| formula | space group | case | method | remark | total magnetic moment per atom [μB/atom] | experimental value |
|---|---|---|---|---|---|---|
| Mn3Si | Pm-3n, #223 | constrained to the Mo3Si lattice | r²SCAN | - | 2.75 | - |
| InGeCrF6 | P3, #143 | uniaxial strain ∥ [11-20]: -0.75% | LDA | - | 0.33 | - |
| Ba3NiO4 | R-3c | - | RS-DDH | - | 0.25 | - |
| Co2HfV | P4/mmm, #123 | - | PBEsol | - | 0.74 | - |
| Cu2MoBr6 | R-3, #148 | - | HSE06+D3(BJ) | - | 0.22 | - |
| Cu2CrBr6 | R-3, #148 | - | rVV10 | - | 0.44 | - |
| L10 NiFe | - | uniaxial strain ∥ [100]: +1.5% | TPSS | - | 1.64 | unstrained Fe0.5Ni0.5 (alloy, Fm-3m): saturation moment per atom = 1.56 μB (single crystal, 300 K, disordered, volume magnetization) |
| B2 NiMn | Pm-3m, #221 | uniaxial strain ∥ [001]: +4.5% | BLYP | - | 2.20 | - |
| Sc4RhIn | P4/mmm, #123 | - | r2SCAN+SOC | doubtful | 0.00 | - |
| Co4PtNi | P6/mmm | at 12 GPa | BLYP | - | 1.30 | - |
| gamma′-Ni3Al | Pm-3m | - | revTPSS | - | 0.20 | saturation moment per atom = 0.0563 μB (magnetization measurement) |
| MgFeO4 | Pnc2, #30 | - | optB88-vdW+U | - | 0.34 | - |
| ScAuCo4 | F-43m | - | LDA | - | 0.91 | - |
| TiSTe | P-6m2, #187 | under an applied pressure of 1.5 GPa | r2SCAN+D3(BJ) | - | 0.02 | - |
| HfMnPtRh | F-43m, #216 | - | LDA | - | 1.03 | - |
| VMn2Zn | P4/mmm, #123 | - | r2SCAN+rVV10 | doubtful | 1.07 | - |